According to WC, Li_i^0 in Ti3Cu2O8 (No. 12) (26-atom supercell, referenced to the pure elements) (remark: not the ground state; doubtful: it includes the strain energy of another functional's geometry) has a defect formation energy of -3.69 eV.